ZnInGaO4 (R3m), Y on In's site, ordered model, neutral, 1e20 defects/cm³, averaged over directions; PBEsol (partly with r2SCAN force constants) + T-matrix and Boltzmann transport (remark: the same calculation in r2SCAN missed its lab check; the real, disordered material conducts heat much less well); κ_lat(200 K): 39.1 W/mK; κ_lat(400 K): 15.9 W/mK; κ_lat(600 K): 9.87 W/mK